Computed values

Within r2SCAN+rVV10, YOBr3 [P21] is found to have a density of 4.65 g/cm³, an energy above competing phases of 24 meV/atom and a cohesive energy of 4.26 eV/atom. Ti2Rh6B [Fm-3m] was studied in r2SCAN, where its density equals 10.00 g/cm³, its energy above competing phases equals -62 meV/atom, its cohesive energy equals 6.09 eV/atom and its states at Fermi level equals 0.56 per eV per atom. Within r2SCAN, KIrTe2 [P-3m1] is found to have a formation energy of -0.66 eV/atom. K2MgTi5O12 [Amm2] was studied in r2SCAN, where its volume equals 13.4 Å³/atom.